Computed values

Compound & Space group & Method & Remark & Formation energy [eV per atom] \\
\hline
SnLaO & P4/nmm & LDA & - & -2.4 \\
Sr2Ca2SiGeO8 & C2 & BLYP+D3(BJ) & - & -3.1 \\
PbSnSrRb2Se4 & Cm & LDA & doubtful: it includes the strain energy of another functional's geometry & -1.0 \\
NbRu4Al3 & Pmmm & SCAN & - & -0.8 \\
AlIn4N3Sb2 & Cm & LDA & doubtful: it includes the strain energy of another functional's geometry & -0.1 \\
Ti3Mo2Zn & Cmmm & rSCAN & doubtful: it includes the strain energy of another functional's geometry & -0.2 \\
ordered SrGa1.5Al2.5 & P-4m2 & r²SCAN+rVV10 & - & -0.4 \\
TaCa3N3 & Cmcm & PET-OMat-S (machine-learned potential) & - & -1.1 \\
SnPd2Rh & P4/mmm & r2SCAN & - & -0.4 \\
Ni2PtSi4 & R-3m & mBEEF & - & -0.5 \\
Ag2NaCsSe2 & P-3m1 & PBEsol+D3 & - & -0.6 \\
Nb2TiSi2C5 & P3m1 & LDA & doubtful: it includes the strain energy of another functional's geometry & 0.0 \\